First-principles data

Compound	Case	Method	Result
fifth intermediate in the aqueous cleavage of the Si-N bond of Si(NH2)F2-NH2 (a cluster model of silicon nitride) by HF with H3O⁺	3 further explicit waters, etchant at 1 mol/L, its parts already together, associative path; at this point: adduct	B3LYP-D4/C-PCM	Si-N distance (bond to the leaving group) 1.928 Å; Si-O distance (new bond) 1.759 Å; angle between the new bond and the bond to the leaving group 91 degrees
first transition state in the aqueous cleavage of the Si-N bond of SiH2(NH2)-NHSiH3 (a cluster model of hydrogen-rich nitride or polysilazane) by water (helped by H3PO4)	3 further explicit waters, etchant at 1 mol/L, associative path; at this point: Si-O forms	B3LYP-D4/C-PCM	Si-N distance (bond to the leaving group) 1.712 Å; magnitude of the imaginary frequency 59 cm-1; Si-O distance (forming bond) 2.214 Å; angle between the forming bond and the bond to the leaving group 81 degrees
second transition state of NH3-aided water attack on the silicon nitride model cluster Si(NH2)2F-NHSiH3 in aqueous solution (Si–N cleavage pathway)	3 further explicit waters, etchant at 1 mol/L, associative path; at this point: H transfer	B3LYP-D4/C-PCM	Si-N distance (bond to the leaving group) 1.742 Å; magnitude of the imaginary frequency 1010 cm-1
the second transition state in the aqueous cleavage of the Si-N bond of Si(OH)3-NHSiH3 (a cluster model of silicon nitride) by HF with H3O⁺	3 further explicit waters, etchant at 1 mol/L, its parts already together, associative path; at this point: Si-N breaks	B3LYP-D4/C-PCM	Si-N distance (bond to the leaving group) 2.421 Å; magnitude of the imaginary frequency 152 cm-1
third intermediate in the aqueous cleavage of the Si-N bond of Si(CH3)(NH2)2-NHSiH3 (a cluster model of SiCN) by H3PO4	3 further explicit waters, etchant at 1 mol/L, associative path; at this point: adduct	B3LYP-D4/C-PCM	Si-N distance (bond to the leaving group) 1.993 Å; Si-O distance (new bond) 1.642 Å; angle between the new bond and the bond to the leaving group 85 degrees
first intermediate in the aqueous cleavage of the Si-N bond of Si(OH)2-NH in the ring Si(OH)2NH(SiH2NH)3 (a cluster model of silicon nitride) by HF2⁻	3 further explicit waters, etchant at 1 mol/L, associative path; at this point: adduct	B3LYP-D4/C-PCM	Si-N distance (bond to the leaving group) 1.735 Å; Si-F distance (new bond) 1.815 Å; angle between the new bond and the bond to the leaving group 87 degrees
gaseous Si(NHtBu)	name: (tert-butylamido)silicon	ωB97X-D3(BJ)	Si-N distance 1.703 Å
transition state of the gas-phase ligand exchange Si(CH3)3(N(CH3)2) + Si2H6 → SiH(CH3)3 + CH3N(CH3)SiH2SiH3	singlet-state reaction	ωB97X-D3(BJ)	Si-N distance (breaking bond) 2.05 Å; Si-N Mayer bond order (breaking bond) 0.55; Si-H distance (breaking bond) 1.87 Å; Si-H Mayer bond order (breaking bond) 0.26; Si-H distance (forming bond) 1.65 Å; Si-H Mayer bond order (forming bond) 0.59
fourth transition state in the aqueous cleavage of the Si-N bond of Si(NH2)3-NHSiH3 (a cluster model of silicon nitride) by water (helped by H2SO4)	3 further explicit waters, etchant at 1 mol/L, its parts already together, associative path; at this point: Si-O forms	B3LYP-D4/C-PCM	Si-N distance (bond to the leaving group) 1.709 Å; magnitude of the imaginary frequency 83 cm-1; Si-O distance (forming bond) 2.892 Å; angle between the forming bond and the bond to the leaving group 169 degrees
third intermediate in the aqueous cleavage of the Si-N bond of SiF3-NHSiH3 (a cluster model of silicon nitride) by H2F3⁻	3 further explicit waters, etchant at 1 mol/L, associative path; at this point: adduct	B3LYP-D4/C-PCM	Si-N distance (bond to the leaving group) 1.967 Å; Si-O distance (new bond) 1.845 Å; angle between the new bond and the bond to the leaving group 90 degrees
intermediate 1 for HF-assisted Si-N hydrolysis of Si(NH2)3-N(SiH3)2 (Si3N4 cluster model) in water	3 further explicit waters, etchant at 1 mol/L, associative path; at this point: adduct	B3LYP-D4/C-PCM	Si-N distance (bond to the leaving group) 1.770 Å; Si-O distance (new bond) 1.845 Å; angle between the new bond and the bond to the leaving group 93 degrees
third intermediate in the aqueous cleavage of the Si-N bond of Si(NH2)2F-NHSiH3 (a cluster model of silicon nitride) by water (helped by ethylenediamine)	3 further explicit waters, etchant at 1 mol/L, associative path; at this point: adduct	B3LYP-D4/C-PCM	Si-N distance (bond to the leaving group) 2.002 Å; Si-O distance (new bond) 1.686 Å; angle between the new bond and the bond to the leaving group 86 degrees
first transition state (TS1) for breaking the Si-N bond of the Si3N4 model cluster Si(NH2)2F-NHSiH3 with HF in water	no further explicit waters, etchant at 1 mol/L, associative path; at this point: Si-F forms and H transfer	B3LYP-D4/C-PCM	Si-N distance (bond to the leaving group) 1.818 Å; magnitude of the imaginary frequency 177 cm-1; Si-F distance (forming bond) 2.575 Å; angle between the forming bond and the bond to the leaving group 65 degrees
transition state (TS) of C6H5NH2(g) + SiCl(OSiH3)3(g) → HCl(g) + Si(OSiH3)3(NHC6H5)(g)	singlet path, step 2 of 2; second reactant: a molecular model of a chloride; surface modeled: silica	ωB97X-D3(BJ)	Si-N distance (bond that the reaction forms) 1.78 Å; Si-N Mayer bond order (bond that the reaction forms) 0.97
third intermediate in the aqueous cleavage of the Si-N bond of Si(NHSiH3)2(OH)-NHSiH3 (a cluster model of silicon nitride) by water (helped by ethylenediamine)	3 further explicit waters, etchant at 1 mol/L, associative path; at this point: adduct	B3LYP-D4/C-PCM	Si-N distance (bond to the leaving group) 2.136 Å
first transition state along the H3PO4-mediated Si–N hydrolysis pathway of an aqueous Si(NHSiH3)2(NH2)-NHSiH3 cluster representing Si3N4	3 further explicit waters, etchant at 1 mol/L, associative path; at this point: Si-O forms	B3LYP-D4/C-PCM	Si-N distance (bond to the leaving group) 1.712 Å; magnitude of the imaginary frequency 90 cm-1; Si-O distance (forming bond) 2.317 Å; angle between the forming bond and the bond to the leaving group 86 degrees
third transition state for Si–N bond breaking in silicon nitride wet etching by aqueous HCl (cluster model SiF3-NHSiH3)	3 further explicit waters, etchant at 1 mol/L, its parts already together, associative path; at this point: Si-Cl forms and Si-N breaks	B3LYP-D4/C-PCM	Si-N distance (bond to the leaving group) 4.079 Å; magnitude of the imaginary frequency 76 cm-1; Si-Cl distance (forming bond) 2.799 Å; angle between the forming bond and the bond to the leaving group 57 degrees
first intermediate in the aqueous cleavage of the Si-N bond of Si(NH2)2(OH)-NHSiH3 (a cluster model of silicon nitride) by HF with HCl	3 further explicit waters, etchant at 1 mol/L, its parts already together, associative path; at this point: adduct	B3LYP-D4/C-PCM	Si-N distance (bond to the leaving group) 1.710 Å; Si-F distance (new bond) 1.701 Å; angle between the new bond and the bond to the leaving group 92 degrees
second transition state in the aqueous cleavage of the Si-N bond of Si(OSiH3)2(OH)-NHSiH3 (a cluster model of silicon oxynitride) by HF2⁻	3 further explicit waters, etchant at 1 mol/L, associative path; at this point: Si-N breaks	B3LYP-D4/C-PCM	Si-N distance (bond to the leaving group) 2.534 Å; magnitude of the imaginary frequency 141 cm-1
third intermediate in the aqueous cleavage of the Si-N bond of Si(NH2)(OH)2-NHSiH3 (a cluster model of silicon nitride) by OH⁻	3 further explicit waters, etchant at 1 mol/L, associative path; at this point: adduct	B3LYP-D4/C-PCM	Si-N distance (bond to the leaving group) 1.748 Å
the first transition state in the aqueous cleavage of the Si-N bond of SiH2(NH2)-NHSiH3 (a cluster model of hydrogen-rich nitride or polysilazane) by H3PO4	3 further explicit waters, etchant at 1 mol/L, associative path; at this point: Si-O forms	B3LYP-D4/C-PCM	Si-N distance (bond to the leaving group) 1.708 Å; magnitude of the imaginary frequency 87 cm-1; Si-O distance (forming bond) 2.274 Å; angle between the forming bond and the bond to the leaving group 84 degrees
reactant complex of the gas-phase reaction NH3 + Si(OH)3(Si(OH)3) → SiH(OH)3 + Si(OH)3(NH2)	singlet; second reactant: a molecular model of an oxygen vacancy, which is an Si-Si bond; surface modeled: silica	ωB97X-D3(BJ)	Si-N distance (bond that the reaction forms) 3.71 Å; Si-N Mayer bond order (bond that the reaction forms) 0.00
Si(OSiH3)3-NHSiH3(aq)	bond at the dash intact, prior to any attack	B3LYP-D4/C-PCM	Si-N distance (bond to the leaving group) 1.697 Å
first intermediate in the aqueous cleavage of the Si-N bond of Si(NH2)2F-NHSiH3 (a cluster model of silicon nitride) by OH⁻ with N(CH3)4⁺	3 further explicit waters, etchant at 1 mol/L, its parts already together, associative path; at this point: adduct	B3LYP-D4/C-PCM	Si-N distance (bond to the leaving group) 1.755 Å; Si-O distance (new bond) 1.784 Å; angle between the new bond and the bond to the leaving group 94 degrees